Calculated properties

Task: estimate the DFT (PBEsol) result for a neutral vacancy on the aluminum sublattice (V_Al) (site 2 of 4) in Al4AsGa4P7 (space group P3m1, trigonal) (48-atom cell, from the pure elements) (remark: doubtful).
Answer: formation energy E_f 4.89 eV

Task: estimate the MS2 result for neutral antisite carbon on the silicon sublattice (C_Si) in C3Si2Sn (space group Imm2, orthorhombic) (30-atom cell, from the pure elements) (remark: doubtful: it includes the strain energy of another functional's geometry).
Answer: formation energy E_f 4.32 eV

Q: What does AM05 give for a neutral vacancy on the germanium sublattice (V_Ge) (next to 2 Ge, 3 Si and 5 W) in GeSiW (space group Fmm2, orthorhombic) (27-atom cell, from the pure elements) (remark: doubtful: it includes the strain energy of another functional's geometry)?
A: The formation energy E_f is 2.31 eV.

Task: estimate the revTPSS result for a neutral vacancy on the magnesium sublattice (V_Mg) (site 2 of 2) in GeMg2N4Si (space group I-4, tetragonal) (40-atom cell, from the pure elements) (remark: doubtful: it includes the strain energy of another functional's geometry).
Answer: formation energy E_f 6.51 eV

Q: What does DFT-LDA give for a neutral vacancy on the lithium sublattice (V_Li) in lithium silver oxide (LiAg3O2) (space group Ibam, orthorhombic) (24-atom cell, from the pure elements) (remark: doubtful: it includes the strain energy of another functional's geometry)?
A: The formation energy E_f is 4.04 eV.

Task: estimate the RPBE result for neutral hydrogen in an interstitial position (H_i) in tantalum molybdenum nitride (TaMoN2) (space group P3m1, trigonal) (32-atom cell, from the pure elements) (remark: doubtful: it includes the strain energy of another functional's geometry).
Answer: formation energy E_f 2.29 eV

Task: estimate the DFT (PBE) result for a neutral vacancy on the selenium sublattice (V_Se) (next to 3 W) in NbS2Se2W (space group P3m1, trigonal) (24-atom cell, from the pure elements) (remark: doubtful: it includes the strain energy of another functional's geometry).
Answer: formation energy E_f 2.86 eV

Q: What does DFT (PBE) give for a neutral vacancy on the nitrogen sublattice (V_N) (next to 3 Mo and 3 Ti) in titanium molybdenum nitride (TiMo3N4) (space group P-6m2, hexagonal) (32-atom cell, from the pure elements)?
A: The formation energy E_f is 2.72 eV.

Task: estimate the r2SCAN meta-GGA result for a neutral vacancy on the oxygen sublattice (V_O) (next to 2 Al) in scandium aluminate (space group R32, rhombohedral) (40-atom cell, from the pure elements).
Answer: formation energy E_f 7.30 eV

Task: estimate the PET-OMat-S (machine-learned potential) result for a neutral Sn interstitial in Sn3PtSe8 (space group P-3m1) (36-atom cell, from the pure elements) (remark: doubtful: it includes the strain energy of another functional's geometry).
Answer: formation energy E_f 0.20 eV

Q: What does rev-vdW-DF2 give for a neutral hafnium interstitial (Hf_i) in ordered Hf0.5Ti0.5Se2 (space group P-3m1, trigonal) (24-atom cell, from the pure elements) (remark: doubtful: it includes the strain energy of another functional's geometry)?
A: The formation energy E_f is -1.41 eV.

Q: What does SevenNet-l3i5 (machine-learned potential) give for neutral antisite antimony on the arsenic sublattice (Sb_As) (site 2 of 2) in Al3AsSb2 (space group P3m1, trigonal) (48-atom cell, from the pure elements)?
A: The formation energy E_f is 0.56 eV.

Q: What does DFT (PBEsol) give for a neutral vacancy on the silicon sublattice (V_Si) (site 4 of 7) in GeSi7Ta2W2 (space group Cm, monoclinic) (36-atom cell, from the pure elements)?
A: The formation energy E_f is 2.85 eV.

Q: What does DFT (PBE) give for a neutral vacancy on the oxygen sublattice (V_O) (site 2 of 3) in ordered Ge0.25Si0.75O2 (space group Cmmm, orthorhombic) (24-atom cell, from the pure elements)?
A: The formation energy E_f is 4.94 eV.

Task: estimate the MACE-MPA-0 (machine-learned potential) result for a neutral vacancy on the rubidium sublattice (V_Rb) in B1 rubidium iodide (32-atom cell, I-rich).
Answer: formation energy E_f -0.86 eV

Q: What does DFT (PBE) give for a neutral vacancy on the indium sublattice (V_In) (next to 3 As and 1 Sb) in ordered InAs0.5Sb0.5 (space group P3m1, trigonal) (under +1% of biaxial strain in the (0001) plane, 36-atom cell, from the pure elements) (remark: doubtful)?
A: The formation energy E_f is 2.75 eV.

Q: What does MACE-MPA-0 (machine-learned potential) give for a neutral selenium interstitial (Se_i) in S5SeZn6 (space group P3m1, trigonal) (36-atom cell, from the pure elements)?
A: The formation energy E_f is 2.46 eV.

Task: estimate the PBE+D3 result for neutral hydrogen in an interstitial position (H_i) in ordered Ga0.2Al0.8As (space group Cm, monoclinic) (30-atom cell, from the pure elements) (remark: doubtful: it includes the strain energy of another functional's geometry).
Answer: formation energy E_f 1.64 eV

Task: estimate the PET-MAD-S 1.6 (machine-learned potential) result for a neutral As vacancy (site 1 of 3) in In2Ga2PAs3 (space group Pmm2) (32-atom cell, from the pure elements).
Answer: formation energy E_f 2.74 eV

Task: estimate the DFT (PBE) result for a neutral vacancy on the arsenic sublattice (V_As) in Al4AsPSb2 (space group R3m, rhombohedral) (32-atom cell, from the pure elements).
Answer: formation energy E_f 3.57 eV

Task: estimate the DFT (PBE) result for a neutral vacancy on the tin sublattice (V_Sn) in sodium cobalt tin oxide (Na2CoSnO4) (space group C2/m, monoclinic) (32-atom cell, from the pure elements) (remark: doubtful).
Answer: formation energy E_f 3.77 eV

Task: estimate the DFT-LDA result for a neutral Zn vacancy (site 3 of 4) in CdZn4O5 (space group Cm) (30-atom cell, from the pure elements) (remark: doubtful: it includes the strain energy of another functional's geometry).
Answer: formation energy E_f 6.24 eV

Task: estimate the DFT (PBEsol) result for a neutral S-on-Si antisite in tetragonal SiS2 (space group I-42d) (24-atom cell, Si-rich) (remark: doubtful).
Answer: formation energy E_f 4.73 eV

Task: estimate the DFT (PBEsol) result for a neutral vacancy on the phosphorus sublattice (V_P) (next to 2 Al and 2 Ga) in Al3AsGaP3 (space group Cm, monoclinic) (under -1% of biaxial strain in the (001) plane (on the ordered crystal's own axes), 32-atom cell, from the pure elements).
Answer: formation energy E_f 3.55 eV

Task: estimate the PET-OMat-S (machine-learned potential) result for a neutral vacancy on the titanium sublattice (V_Ti) (site 4 of 4) in GeSiTiZr (space group Pm, monoclinic) (32-atom cell, from the pure elements).
Answer: formation energy E_f 2.38 eV

Q: What does r2SCAN meta-GGA give for a neutral vacancy on the antimony sublattice (V_Sb) (next to 4 Ga) in indium gallium aluminum antimonide (InGa3AlSb5) (space group Cm, monoclinic) (30-atom cell, from the pure elements) (remark: doubtful: it includes the strain energy of another functional's geometry)?
A: The formation energy E_f is 3.17 eV.

Q: What does SevenNet-0 (machine-learned potential) give for a neutral vacancy on the oxygen sublattice (V_O) (site 1 of 2) in gallium aluminum oxide (GaAlO3) (space group R32, rhombohedral) (40-atom cell, from the pure elements)?
A: The formation energy E_f is 5.28 eV.

Q: What does PBE+D3(BJ) give for a neutral vacancy on the selenium sublattice (V_Se) in HgMg3S3Se (space group Pm, monoclinic) (32-atom cell, from the pure elements)?
A: The formation energy E_f is 1.73 eV.

Task: estimate the DFT (PBEsol) result for neutral oxygen in an interstitial position (O_i) in lutetium thallium selenide (LuTlSe2) (space group R-3m, rhombohedral) (28-atom cell, from the pure elements).
Answer: formation energy E_f -1.26 eV

Q: What does DFT (PBEsol) give for a neutral vacancy on the silicon sublattice (V_Si) in Mg2N4SiSn (space group I-4, tetragonal) (40-atom cell, from the pure elements) (remark: doubtful: it includes the strain energy of another functional's geometry)?
A: The formation energy E_f is 11.85 eV.

Task: estimate the DFT (PBEsol) result for a neutral vacancy on the copper sublattice (V_Cu) in CuIInP (space group I212121, orthorhombic) (32-atom cell, from the pure elements).
Answer: formation energy E_f 0.74 eV

Q: What does PET-OMat-S (machine-learned potential) give for neutral antisite nickel on the titanium sublattice (Ni_Ti) (site 2 of 2) in titanium nickel aluminum antimonide (Ti2Ni2AlSb) (space group R3m, rhombohedral) (24-atom cell, from the pure elements)?
A: The formation energy E_f is 2.03 eV.